Simulation summary

Formula, Space group, System, Theory, Result
AlSiS, "R-3m, no. 166", "+1.5% biaxial strain in the (0001) plane, other dimensions held", r²SCAN+rVV10, energy difference ΔE with respect to the unstrained lattice 5.022 meV/atom; half-trace of the in-plane stress tensor (compression negative) 2.486 GPa
AlBP2, "P-4m2, no. 115", "-1.5% uniaxial strain along [110], other dimensions held", r2SCAN, energy difference ΔE with respect to the unstrained lattice 2.130 meV/atom; uniaxial normal stress (compression negative) -2.784 GPa
lithium niobate-type magnesium metatitanate, -, +1% biaxial strain in the (10-10) plane, rigid-ion Morse (force field), energy difference ΔE with respect to the unstrained lattice 2.323 meV/atom; half-trace of the in-plane stress tensor (compression negative) 3.566 GPa
Ga2AlP2As, I-4m2, -0.75% biaxial strain in the (001) plane, PBEsol, energy difference ΔE with respect to the unstrained lattice 1.084 meV/atom; half-trace of the in-plane stress tensor (compression negative) -0.978 GPa
aluminum nitride, "Fm-3m, no. 225", -3% biaxial strain in the (110) plane, r2SCAN, energy difference ΔE with respect to the unstrained lattice 36.43 meV/atom; half-trace of the in-plane stress tensor (compression negative) -24.56 GPa
GeAsSe, "Pnna, no. 52", -3% biaxial strain in the (001) plane, r²SCAN+D3(BJ), energy difference ΔE with respect to the unstrained lattice 15.72 meV/atom; half-trace of the in-plane stress tensor (compression negative) -3.422 GPa
barium hexafluorostannate, "Fm-3m, no. 225", +0.8% biaxial strain in the (001) plane, PBEsol+D3, energy difference ΔE with respect to the unstrained lattice 1.125 meV/atom; half-trace of the in-plane stress tensor (compression negative) 0.934 GPa
Ba2HfS4, "I4/mmm, no. 139", -2.25% biaxial strain in the (001) plane, SevenNet-0+D3(BJ) (machine-learned potential), energy difference ΔE with respect to the unstrained lattice 11.45 meV/atom; half-trace of the in-plane stress tensor (compression negative) -3.196 GPa